Formula	Space group	experimental value	Functional	Remark	Result
Ag₃AlO₄	P4̄3n, no. 218	-	r2SCAN	the magnetic order is undecided	largest local moment 0.30 μB; saturation magnetization 0.23 T; Fermi-level spin polarization magnitude 78 %; energy by which FM order is favored over the best competing order 2 meV per magnetic atom
In₂₂MnS₄₈Sc₈Tc	R3, no. 146	-	r2SCAN	the magnetic order is undecided	largest local moment 4.24 μB; saturation magnetization 0.01 T; energy by which FM order is favored over the best competing order -46.6 meV per magnetic atom
Ru3Ga	P63/mmc	-	r2SCAN	-	largest local moment 0.77 μB; saturation magnetization 0.49 T; Fermi-level spin polarization magnitude 29 %; energy by which FM order is favored over the best competing order 11 meV per magnetic atom
Gd₄O₄Se₄V	C2/m, no. 12	-	r2SCAN	the magnetic order is undecided	largest local moment 6.85 μB; saturation magnetization 0.05 T; energy by which FM order is favored over the best competing order -3 meV per magnetic atom
MnF2	Fm-3m	MnF2 (rutile, P42/mnm): ordered moment 5 μB (for Mn)	r2SCAN	-	largest local moment 4.37 μB; saturation magnetization 0.00 T; energy by which FM order is favored over the best competing order -13 meV per magnetic atom
Co₈Ge₈K₂La₃	I4/mmm, no. 139	-	r2SCAN+rVV10	-	largest local moment 1.29 μB; saturation magnetization 0.00 T; Fermi-level spin polarization magnitude 0.00 %; energy by which FM order is favored over the best competing order -34 meV per magnetic atom
CoIn₂	Fddd, no. 70	-	r2SCAN	the magnetic order is undecided	largest local moment 1.52 μB; saturation magnetization 0.00 T; Fermi-level spin polarization magnitude 0.00 %; energy by which FM order is favored over the best competing order -9 meV per magnetic atom
erbium dichloride (ErCl₂)	P6₃/mmc, no. 194	-	r2SCAN+D4	4f moments left out	largest local moment 0.29 μB; saturation magnetization 0.00 T; energy by which FM order is favored over the best competing order -5 meV per magnetic atom
Ba₆Cm₂Mo₃O₁₈	P1̄, no. 2	-	r2SCAN+U	the magnetic order is undecided	largest local moment 6.23 μB
In₂Mn	P4/mmm, no. 123	-	r2SCAN	-	largest local moment 3.72 μB; saturation magnetization 0.00 T; Fermi-level spin polarization magnitude 0.00 %; energy by which FM order is favored over the best competing order -68.3 meV per magnetic atom
HfS₃V	C2/m, no. 12	-	r2SCAN	-	largest local moment 2.25 μB; saturation magnetization 0.00 T; energy by which FM order is favored over the best competing order -137 meV per magnetic atom
Li₄₇NO₂₃Tc	Pm, no. 6	-	PBE0	the magnetic order is undecided	largest local moment 1.58 μB; saturation magnetization 0.06 T
BaIr3O6	Cmcm	-	r2SCAN	the magnetic order is undecided	largest local moment 0.16 μB; saturation magnetization 0.00 T; Fermi-level spin polarization magnitude 0.00 %; energy by which FM order is favored over the best competing order 0.0 meV per magnetic atom
Ni₁₂TiZn₃	Im3̄m, no. 229	-	r2SCAN	-	largest local moment 0.43 μB; saturation magnetization 0.28 T; Fermi-level spin polarization magnitude 54 %
MoSi6PSe8S8	P1	-	r2SCAN+rVV10	-	largest local moment 1.91 μB; saturation magnetization 0.06 T
Co₄Si₂Zr	P4₂/mnm, no. 136	-	r2SCAN	-	largest local moment 1.55 μB; saturation magnetization 0.77 T; Fermi-level spin polarization magnitude 23 %; energy by which FM order is favored over the best competing order 19.4 meV per magnetic atom
Sr2MnCu2N	Cmmm	-	r2SCAN	-	largest local moment 3.09 μB; saturation magnetization 0.00 T; Fermi-level spin polarization magnitude 0.00 %; energy by which FM order is favored over the best competing order -137 meV per magnetic atom
Zr6Au3C4	P63/mmc	-	r2SCAN	the magnetic order is undecided	largest local moment 0.06 μB; saturation magnetization 0.04 T; Fermi-level spin polarization magnitude 7 %
CN₃U₄	R3̄m, no. 166	-	r2SCAN	the magnetic order is undecided	largest local moment 1.55 μB; saturation magnetization 0.00 T; Fermi-level spin polarization magnitude 0.00 %; energy by which FM order is favored over the best competing order -4 meV per magnetic atom
Co₄Fe₅Si	R3̄m, no. 166	-	r2SCAN	-	largest local moment 2.98 μB; saturation magnetization 2.08 T; Fermi-level spin polarization magnitude 62 %; energy by which FM order is favored over the best competing order 60 meV per magnetic atom
Ca₆F₁₆GdK	P6̄m2, no. 187	-	r2SCAN	the magnetic order is undecided	largest local moment 6.74 μB
B₃CrMn₇Si₂	Pmmn, no. 59	-	r2SCAN	-	largest local moment 3.14 μB; saturation magnetization 0.92 T; Fermi-level spin polarization magnitude 44 %
CrGe₇Ni₈O₄₈Te₈	C2, no. 5	-	r2SCAN+U	the magnetic order is undecided	largest local moment 1.76 μB; saturation magnetization 0.03 T; energy by which FM order is favored over the best competing order -6 meV per magnetic atom
GaRhTi₆	P6̄m2, no. 187	-	r2SCAN	-	largest local moment 0.75 μB; saturation magnetization 0.08 T; Fermi-level spin polarization magnitude 37 %; energy by which FM order is favored over the best competing order -14 meV per magnetic atom
MgMnO₄	P1̄, no. 2	-	r2SCAN	-	largest local moment 0.86 μB; saturation magnetization 0.16 T; energy by which FM order is favored over the best competing order 11 meV per magnetic atom
AgGdPb₁₄S₁₆	R3̄m, no. 166	-	r2SCAN+rVV10	the magnetic order is undecided	largest local moment 6.97 μB; saturation magnetization 0.10 T; energy by which FM order is favored over the best competing order -2 meV per magnetic atom
Ta6Ni16Ge7C	Fm-3m	-	r2SCAN	the magnetic order is undecided	largest local moment 0.10 μB; saturation magnetization 0.03 T; Fermi-level spin polarization magnitude 28 %; energy by which FM order is favored over the best competing order 1.8 meV per magnetic atom
Ir₈Na₉O₂₄	R3̄, no. 148	-	r2SCAN	the magnetic order is undecided	largest local moment 0.42 μB; saturation magnetization 0.00 T; Fermi-level spin polarization magnitude 0.00 %
nickel stannate (NiSnO₃)	R3̄, no. 148	-	r2SCAN+U	-	largest local moment 1.71 μB; saturation magnetization 0.00 T; energy by which FM order is favored over the best competing order -2 meV per magnetic atom
Fe₃LaPt₂	P6/mmm, no. 191	-	r2SCAN	-	largest local moment 3.08 μB; saturation magnetization 0.00 T; Fermi-level spin polarization magnitude 0.00 %; energy by which FM order is favored over the best competing order -30 meV per magnetic atom
Cu₂NiSr₃	P3̄m1, no. 164	-	r2SCAN	the magnetic order is undecided	largest local moment 0.33 μB; saturation magnetization 0.01 T; Fermi-level spin polarization magnitude 10 %; energy by which FM order is favored over the best competing order 1 meV per magnetic atom
GdCd7Zn8AsTe7Se8	R3m	-	r2SCAN+rVV10	the magnetic order is undecided	largest local moment 7.01 μB; saturation magnetization 0.09 T; energy by which FM order is favored over the best competing order 0.0 meV per magnetic atom